Simulation summary

Cd8ReTe12Zn3 in P1, triclinic by r2SCAN+rVV10 => ΔHf -0.32 eV per atom